Calculated properties

| Crystal | System | Theory | Remark | Result |
|---|---|---|---|---|
| bis(N,N'-diisopropylacetamidinato)manganese adsorbed on α-cristobalite SiO2(101) with 4.9 single silanols per nm² | coverage 0.61 per nm², intact | HSE06-D3//r2SCAN+rVV10 | the same calculation in r2SCAN+rVV10 missed its lab check; at best metastable, as a reacted form is lower in r2SCAN+rVV10 | ΔE_ads (negative means binding) -1.21 eV |
| MgCp2 adsorbed on bare CoSi2(111), ending in a Si-Co-Si trilayer | undissociated, 0.91 molecules/nm² | rev-vdW-DF2 | not checked against measurements; partly dissociated, with a bond stretched by over 18% | ΔE_ads (negative means binding) -1.13 eV |
| CoCp2 adsorbed on Co/Si-terminated CoSi(100) | - | RPBE//rev-vdW-DF2 | the same calculation in rev-vdW-DF2 missed its lab check | binding energy to the surface (negative if bound) -0.29 eV; formation energy (reference species: Co(s), CH4(g), H2(g)) 13.28 eV |
| NH2 adsorbed on bare Ru(0001) | coverage 0.99 per nm², intact | rev-vdW-DF2 | the same calculation in r2SCAN+rVV10 missed its lab check | ΔE_ads (negative means binding) -3.34 eV |